DFT results

GaN (gallium mononitride), Au dopant on a Ga site, charge -1, spin 1/2, about C3v symmetry, nucleus: Ga with 4 N at 1.88 to 1.96 Å, 3.21 Å from the atom with the most spin, mean of 6 alike
functional: PBEsol on HSE06 geometries
quadrupole coupling eQVzz/h of ⁶⁹Ga: -16.6 MHz
net spin on the atom (in its Voronoi cell): 0.000 electrons